Simulation summary

Q: What does r²SCAN with HSE06 band edges give for an interstitial copper atom in body-centered tetragonal niobium(IV) oxide (I41/a, No. 88) (dopant-favourable growth limit, μ_Cu − μ_Cu(elemental) = 0 eV) (remark: not converged with the cell's size; a lower state may be missing; not checked against measurements)?
A: The ΔE_f(q = +1) with the Fermi energy at the VBM is 2.15 eV.